Computed values

monoclinic ordered GaSe0.25S0.75 in No. 8; r2SCAN+D3(BJ); bulk modulus B0: 34 GPa
BaSrTi2O6 in R3m; SevenNet-l3i5 (machine-learned potential); bulk modulus B0: 106 GPa
tetragonal ordered Zn0.5Cd0.5SnSb2 in No. 82; LDA; bulk modulus B0: 48 GPa
HfTiNiSi2 in Pmc21; HSE; bulk modulus B0: 172 GPa
orthorhombic Ba2TiS3Se in No. 71; PET-OMat-S (machine-learned potential); bulk modulus B0: 53 GPa
cubic Hf6In2N in No. 225; GGA-PBEsol; bulk modulus B0: 138 GPa
LaZrNi2Ge2 in P-3m1; PET-OMat-S (machine-learned potential); bulk modulus B0: 103 GPa
triclinic Y16Sc3Al5O36 in No. 1; MACE-MPA-0+D3(BJ) (machine-learned potential); bulk modulus B0: 118 GPa
orthorhombic Ti6Ag3Au5 in No. 38; MACE-MPA-0 (machine-learned potential); bulk modulus B0: 136 GPa
tetragonal RhCo2Ni in No. 99; GGA-PBEsol; bulk modulus B0: 241 GPa
orthorhombic K2SiAs2 in No. 72; MACE-MPA-0+D3(BJ) (machine-learned potential); bulk modulus B0: 33 GPa
Co4NiPd3 in P-6m2; EAM (force field); bulk modulus B0: 167 GPa